Computed values

Compound; Space group; System; Functional; Result
TiP3O9 (titanium(III) metaphosphate); Cc; -; r2SCAN+U; "m_e* at 11° from the (100) plane normal 7.3 m₀; electron effective mass along a direction 11° from [001] 18 m₀; electron mass parallel to the b-axis 41 m₀"
Ti2PTe2; R-3m; -; r2SCAN+rVV10; "NN Ti–P separation 2.48 Å; NN Ti–Te separation 2.77 Å"
Li2NiSnO4; I-4m2; -; hybrid DFT (HSE06); "calculated minimum direct band gap 3.86 eV; calculated SOC-corrected band gap 3.53 eV"
Sc2Ti3TaN6; C2/m; -; DFT (r2SCAN); "number of electrons in occupied 3d states per Sc atom 1.6; DOS-weighted average of E − E_F over occupied Sc 3d states -4.53 eV; number of electrons in occupied 3d states per Ti atom 2.4; DOS-weighted average of E − E_F over occupied Ti 3d states -3.86 eV; number of electrons in occupied 5d states per Ta atom 3.1; DOS-weighted average of E − E_F over occupied Ta 5d states -4.78 eV"
Cs3Ca2PaS6; C2/m; -; r2SCAN+rVV10; "number of electrons in occupied 5p states per Cs atom 6.0; occupied Cs 5p band centre relative to the VBM -7.72 eV; number of electrons in occupied 6d states per Pa atom 2.8; number of electrons in occupied 5f states per Pa atom 1.7; occupied Pa 5f band centre relative to the VBM -0.61 eV; number of electrons in occupied 3p states per S atom 5.0"
Sr6Te3SeS2; C2/m; -; r2SCAN+rVV10; "44 component of the elastic stiffness tensor in Voigt notation 36.5 GPa; 55 component of the elastic stiffness tensor in Voigt notation 36.5 GPa; 66 component of the elastic stiffness tensor in Voigt notation 27.5 GPa; 15 component of the elastic stiffness tensor in Voigt notation -10.4 GPa; 25 component of the elastic stiffness tensor in Voigt notation 10.4 GPa; 35 component of the elastic stiffness tensor in Voigt notation 0.0 GPa"
RhGaAl; I4mm; -; DFT (r2SCAN); "Bader volume averaged over Rh sites 21.2 Å^3; Bader volume averaged over Ga sites 14.4 Å^3; Bader volume averaged over Al sites 6.4 Å^3"
Ca2VWO6; I4/m; -; r2SCAN+U; "V spin moment magnitude (with SOC) 1.45 μ_B; W spin moment magnitude (with SOC) 0.40 μ_B"
LaSb2 (lanthanum diantimonide); Cmce; -; r2SCAN+rVV10; DOS(E_F) 0.27 per eV per atom
Mg2ZnSi; Amm2; -; DFT (r2SCAN); "reflectivity at 450 nm 55 %; reflectivity at 550 nm 54 %; reflectivity at 633 nm 50 %; reflectivity at 650 nm 49 %"
Nb12MoSn3; Pmmm; recoil-free γ-ray resonance absorption by tin-119; DFT (r2SCAN); average Mössbauer isomer shift (IS) referenced to CaSnO3 or SnO2 1.42 mm/s
RbK2PtO4; I-4m2; -; DFT (r2SCAN); average spin moment m_s per Pt site including the moments it induces 3 μ_B